compound	symmetry	case	theory	result
Fe5Ni2	C2/m, no. 12	(100) facet, t_film = 8.2 Å	GGA-PBEsol	net magnetization 2.0 μ_B/atom
CaMgCo4O8	Amm2, no. 38	-	LDA	formation energy per atom -1.8 eV per atom